Calculated properties

the reaction Ni(EtCp)2* → Ni(EtCp)* + (EtCp)* on Ni/Si-terminated NiSi(111) precovered with 5.2 Cl per nm², 1.54 nm² cell by RPBE//rev-vdW-DF2 (remark: the layer rearranges into a higher form than its reference, and a lower one may exist; the search may have missed a lower arrangement of the layer; a lower path may have been missed; DFT didn't follow the whole path; the saddle is mainly another motion than the bond's breaking; the reactant is unbound in this method, so this means little) => activation energy from the adsorbed reactant 1.54 eV
monoclinic Ga$_2$O$_3$, Si$_{Ga}$–Zn$_{Ga}$, charge +1, at a 4-fold site of Ga, C1 symmetry, atom: the defect's Si, with 4 O as neighbours by r²SCAN => largest principal self-force constant with all other atoms frozen 46.2 eV/Å², self-force constant along the middle principal axis with the rest of the lattice frozen 40.2 eV/Å², minimum principal value of the onsite force-constant tensor Φ$_{ii}$ (all other atoms clamped) 37.3 eV/Å²
gas-phase dissociation P(OH)(OiPr)2 → P(OH)(OiPr) + OiPr by PBE0-D3(BJ)//ωB97X-D3(BJ) (remark: not checked against measurements) => bond dissociation energy (BDE) at 0 K 3.84 eV
Ge dangling bond (backed by two Ge and one Si) with added F near the interface of SiO2 on relaxed Si0.25Ge0.75(001), 0.5 Å from interface 2 on the Si$_{0.25}$Ge$_{0.75}$ side by HISS (remark: one site in one model; the site was built around H, so may be tight; a lower structure may be missing; not checked against measurements) => ΔE$_{rxn}$ for passivation at E$_F$ = (E$_C$ + E$_V$)/2 of Si$_{0.25}$Ge$_{0.75}$ (molecular F$_2$ reservoir, negative = exothermic) -3.99 eV, ΔE$_{pass}$ for HF → 1/2 H$_2$ passivation (exothermic < 0), E$_F$ at midgap of Si$_{0.25}$Ge$_{0.75}$ -0.95 eV
post-reaction complex of the gas-phase protolysis Sn(N(CH$_3$)$_2$)4 + HCOOH → Sn(N(CH$_3$)$_2$)3(HCOO) + HN(CH$_3$)$_2$, 2S+1 = 1 by ωB97X-D3(BJ) => r_Sn–N (bond cleaved in the reaction) 2.40 angstrom, MBO of the Sn–N bond that breaks in the reaction 0.40, r_H–O (bond cleaved in the reaction) 2.53 angstrom, MBO of the H–O bond that breaks in the reaction 0.00, Sn-O bond distance (bond that forms during the reaction) 2.28 angstrom, MBO(Sn–O) for the bond formed during the reaction 0.90
SiH$_2$I$_2$ adsorbed on the Si/Ti-terminated Ti$_5$Si$_3$(0001) surface by detailed balance with unit sticking on RPBE//rev-vdW-DF2 (remark: the same calculation in rev-vdW-DF2 missed its lab check on binding energies; the program warned about an electronic state; an adsorbate has partly split; some starts fell apart, so it may be short-lived) => common logarithm of the desorption rate coefficient k$_{des}$ in s⁻¹ at 200 °C -2.0, common logarithm of the desorption rate coefficient k$_{des}$ in s⁻¹ at 300 °C 1.2, common logarithm of the desorption rate coefficient k$_{des}$ in s⁻¹ at 400 °C 3.5
A-type La$_2$O$_3$, Y$_{La}$–H$_{i}$, charge 0, spin 1/2, about Cs symmetry, nucleus: Y with 7 O at 2.24 to 2.74 Å, part of the defect, 4.8 Å from the atom with the most spin by HSE (remark: this charge is never the stable one; the isotropic part lacks core polarization) => ⁸⁹Y hyperfine A-tensor eigenvalue of smallest magnitude -2.93 MHz, ⁸⁹Y principal hyperfine coupling constant (intermediate in magnitude) -2.94 MHz, largest-magnitude principal value of the ⁸⁹Y hyperfine tensor -4.17 MHz
Si4O5N2 on Si(001), added P atom (bonded to 3 Si at 2.24 to 2.30 Å; 0.9 Å into the Si from the interface) at a Si dangling bond (backed by three Si, a model of the Pb1 centre) with P in place of the Si (charge 0; 0.9 Å into the Si from the interface) in a stack by r2SCAN ΔSCF on HSE06 geometries (remark: atoms' shifts narrowly missed their lab check; one small model of the interface) => P 2p3/2 peak position in binding energy (zero at the Si VBM, one-point experimental calibration) 128.49 eV
baddeleyite-type HfO$_2$, La$_{Hf}$–v$_{O}$, most stable geometry for each charge state by HSE (remark: not checked against measurements) => lowest diagonal component of the elastic dipole tensor in its principal axes, for charge state -1 and a Fermi level at the valence band edge (positive if it swells the crystal) 5.3 eV, intermediate principal value of the elastic dipole tensor (positive = expansive) for charge state -1, Fermi level at the VBM 13.8 eV, largest principal value of the elastic dipole tensor in charge state -1 with the Fermi level at the VBM (positive for lattice expansion) 20.8 eV
V_Si near the nitrided SiO$_2$/4H-SiC interface on the polar faces, 3.8 Å into the 4H-SiC from interface 2, the C face, (000-1), of 4H-SiC against nitrided SiO2, at a site bonded to 4 C by HSE (remark: one site in one model; this method missed its lab check) => vertical transition level for charge -1 to -2 above the VBM of 4H-SiC 2.79 eV, energy gained by relaxing the defect in charge state -2 from the geometry of charge state -1 0.37 eV, vertical transition level for charge -2 to -1 above the VBM of 4H-SiC 2.05 eV, energy gained by relaxing the defect in charge state -1 from the geometry of charge state -2 0.37 eV, offset ΔQ of the potential energy minima in the configuration coordinate diagram, -1/-2 1.0 amu^½ Å
6-layer WS$_2$ with stacking order AbA-CaC-AbA-BcB-AbA-BcB, stacking listed bottom to top, anions in uppercase by HSE06 on r2SCAN+rVV10 geometries (remark: not checked against measurements) => layer-resolved VBM weight (layer 6, numbered bottom to top) 5 %, conduction band minimum at K relative to the top vacuum level -3.900 eV, CBM weight on layer 1 from the bottom 0.00 %, CBM weight on layer 2 from the bottom 100 %, CBM weight on layer 3 from the bottom 0.00 %, CBM weight on layer 4 from the bottom 0.00 %
monoclinic ZrO$_2$, Bi$_{Zr}$, 0 charge state, S = 1/2, symmetry close to C1 by DD-PBE0 on HSE06 geometries (remark: this charge is never the stable one) => spin population summed over all Bi atoms 0.23 electrons, spin population summed over all O atoms 0.75 electrons, spin population summed over all Zr atoms 0.02 electrons